DFT results

[AM05] TiMnPtAl (space group F-43m), Sc_Ti defect, on 1 of 8 sublattice sites (remark: doubtful: the moment doesn't fit the electron count, so bands are partly filled on this k-mesh): total spin magnetic moment of the cell = 0.779 μB, maximum site-projected spin moment = 0.151 μB
[PBEsol] Mg2LaZn2Sn2(11-20) surface (space group R-3m), 7.0 Å thin film: DOS near EF (about ±0.2 eV) = 0.392 states/eV per atom
[PET-OMat-S (machine-learned potential)] Ba2Cu4Zn5(001) surface (space group C2/m), 18.7 Å thin film: surface energy per unit area = 0.6 J m⁻²
[r2SCAN] Au3Ag2In (space group Pmmn), (100) surface, 7.2 Å film: mean nearest-neighbor separation = 2.865 Å, geometric slab thickness excluding atomic radii = 5.221 Å, shortest interatomic contact = 2.841 Å
[PBEsol] HfTiMoCu(110) surface (space group P4mm), 4.6 Å thin film: theoretical energy gap = 0.0 eV
[r2SCAN] MnTeMoO6 (space group P21212), sheet, 2 layers (remark: not the ground state): maximum site-projected spin moment = 4.341 μB
[PBEsol] BeCd3Te4 (space group I-42m): B0 = 46 GPa
[r2SCAN+SOC] HfPdZn4 (space group P4/mmm), Pd_Zn[0] defect (13-fold site), 24-atom cell, chemical potentials of the pure elements: ΔEf = -0.9 eV
[PBEsol] K2SnHfSe4 (space group P2/m), Sb_Sn defect, on 1 of 4 sublattice sites: theoretical max. energy gap near EF = 0.298 eV, theoretical energy gap between occupied and unoccupied states = 0.000 eV
[PBEsol] KInH(11-20) surface (space group R-3m), 10.2 Å thin film: surface energy per unit area = 0.4 J m⁻²
[PBEsol] TiNbVIr(110) surface (space group F-43m), 10.9 Å thin film: theoretical energy gap = 0.0 eV
[PBEsol] W6CoNi3Al6 (space group P-6): DOS near EF (about ±0.4 eV) = 0.805 states/eV per atom
[HSE06] TaNb7As3P5 (space group C2), Mo_Nb defect (site 2 of 4), on 1 of 14 sublattice sites: theoretical energy gap between occupied and unoccupied states = 0.000 eV
[r2SCAN+D3(BJ)] Mg3TiRh4(11-20) surface (space group R-3m), 6.5 Å thin film: electron work function = 4.3 eV
[r2SCAN] La4Ru4SnGeSi2 (space group I4mm): D_calc = 7.371 g cm⁻³, mean nearest-neighbor separation = 2.688 Å, a-axis length = 6.163 Å, cell parameter along the c axis = 14.32 Å, mean nearest-neighbour (NN) distance of germanium for a coordination number of 4 = 2.525 Å, mean nearest-neighbour (NN) distance of tin for a coordination number of 4 = 2.664 Å
[PBEsol] SiGeC2 (space group Cm): hole conductivity effective mass (directional harmonic mean) = 0.564 m_e, alloy formation enthalpy from the P63mc parent compounds SiC and GeC = 6.229 meV per atom
[mTASK] ZrCoCu4 (space group F-43m): DOS near EF (about ±0.4 eV) = 0.488 states/eV per atom, degree of spin polarisation around EF = -13.54 %, maximum site-projected spin moment = 2.013 μB
[HSE06] Sc6CuTeSe (space group P-6): B0 = 77 GPa
[HSE06] La2ZrTiSi2 (space group P-4m2): theoretical energy gap = 0.0 eV
[HSE06] ZrGa2-type TiAl2, vanadium on the Al site (site 1 of 3), on 1 of 24 sublattice sites (remark: doubtful: it includes the strain energy of another functional's geometry): substitution energy = 0.3 eV
[MS1] Zn6SSe5 (space group Pmm2), In_Zn defect (site 3 of 4), on 1 of 24 sublattice sites: theoretical max. energy gap near EF = 1.592 eV, theoretical energy gap between occupied and unoccupied states = 0.000 eV
[vdW-DF-C09] Mo3Ru (space group Pm-3n), Co_Ru defect, 25% Co doping: DOS near EF (about ±0.4 eV) = 1.118 states/eV per atom, total spin magnetic moment of the cell = 0.000 μB, maximum site-projected spin moment = 0.000 μB
[r2SCAN+D3(BJ)-ATM] HfB2 (space group P-3m1), S_B defect, on 1 of 36 sublattice sites: substitution energy = 5.1 eV
[r2SCAN+rVV10] MgRh2Ni (space group I-4m2), (100) surface, 7.5 Å film: electron work function = 4.5 eV